[G₀W₀@r2SCAN] Ga7Sb(BF4)8 (space group I-42m), start: r²SCAN: lowest direct QP gap from one-shot GW starting from r2SCAN = 3.88 eV, offset of the smallest direct gap above the band gap in G0W0 starting from r2SCAN = 0.03 eV
[G₀W₀@r2SCAN] aluminum monoselenide (space group R3m), start: r²SCAN: lowest direct QP gap from one-shot GW starting from r2SCAN = 3.95 eV, offset of the smallest direct gap above the band gap in G0W0 starting from r2SCAN = 0.88 eV
[G₀W₀@r2SCAN] CsTmSiS4 (space group P2_12_12_1), start: r²SCAN (remark: 4f levels left out): lowest direct QP gap from one-shot GW starting from r2SCAN = 4.90 eV, offset of the smallest direct gap above the band gap in G0W0 starting from r2SCAN = 0.03 eV
[G₀W₀@r2SCAN] MgCd2Se3 (space group Imm2), start: r²SCAN: lowest direct QP gap from one-shot GW starting from r2SCAN = 2.53 eV, offset of the smallest direct gap above the band gap in G0W0 starting from r2SCAN = 0.00 eV
[G₀W₀@r2SCAN] Er2TeS2 (space group Immm), start: r²SCAN (remark: 4f levels left out): lowest direct QP gap from one-shot GW starting from r2SCAN = 3.46 eV, offset of the smallest direct gap above the band gap in G0W0 starting from r2SCAN = 0.37 eV
[G₀W₀@r2SCAN] Mg3ZnS4 (space group I-42m), start: r²SCAN: lowest direct QP gap from one-shot GW starting from r2SCAN = 5.04 eV, offset of the smallest direct gap above the band gap in G0W0 starting from r2SCAN = 0.00 eV
[G₀W₀@r2SCAN] ferroelectric lithium tantalate (space group R3c), start: r²SCAN: lowest direct QP gap from one-shot GW starting from r2SCAN = 5.92 eV, offset of the smallest direct gap above the band gap in G0W0 starting from r2SCAN = 0.03 eV; vs expt.: smallest direct gap = 4.9 eV (298 K)
[G₀W₀@r2SCAN] BeAl2SiN4 (space group I-42m), start: r²SCAN: lowest direct QP gap from one-shot GW starting from r2SCAN = 5.51 eV, offset of the smallest direct gap above the band gap in G0W0 starting from r2SCAN = 0.00 eV
[G₀W₀@r2SCAN] octasulfur monoxide (space group Pca2_1), start: r²SCAN: lowest direct QP gap from one-shot GW starting from r2SCAN = 4.04 eV, offset of the smallest direct gap above the band gap in G0W0 starting from r2SCAN = 0.12 eV
[G₀W₀@r2SCAN] MgZrN2 (space group I4_1/amd), start: r²SCAN: lowest direct QP gap from one-shot GW starting from r2SCAN = 1.60 eV, offset of the smallest direct gap above the band gap in G0W0 starting from r2SCAN = 0.00 eV
[G₀W₀@r2SCAN] MgZnSi2P4 (space group I-4), start: r²SCAN: lowest direct QP gap from one-shot GW starting from r2SCAN = 2.20 eV, offset of the smallest direct gap above the band gap in G0W0 starting from r2SCAN = 0.00 eV
[G₀W₀@r2SCAN] Cs2AgNbSe4 (space group Fddd), start: r²SCAN: lowest direct QP gap from one-shot GW starting from r2SCAN = 3.41 eV, offset of the smallest direct gap above the band gap in G0W0 starting from r2SCAN = 0.14 eV